SrPtAl<sub>6</sub> [P4/mmm], Pd replacing Pt, substituted fraction x = 1/4; r²SCAN; lattice parameter a 4.338 Å; unit cell dimension c 8.487 Å; average bond length at the dopant site (8 nearest neighbors) 2.578 Å; change in average atomic volume 0.003 %
ordered MgGa<sub>4.5</sub>Al<sub>0.5</sub> [P4/mmm], Si replacing Ga (site 1 of 4), substituted fraction x = 1/18; r²SCAN (remark: doubtful: the k-mesh, or the interpolation on it, may be too coarse); lattice parameter a 4.068 Å; unit cell dimension c 12.61 Å; average bond length at the dopant site (12 nearest neighbors) 2.890 Å; change in average atomic volume -0.859 %
SrAu<sub>2</sub>P [I-4m2], Se replacing P, substituted fraction x = 1/9; r²SCAN; lattice parameter a 4.394 Å; unit cell dimension c 9.748 Å; average bond length at the dopant site (4 nearest neighbors) 2.730 Å; change in average atomic volume 2.090 %
calcium silicon nitride (CaSiN<sub>2</sub>) [I-42d]; HSE06; lattice parameter a 5.219 Å; unit cell dimension c 7.034 Å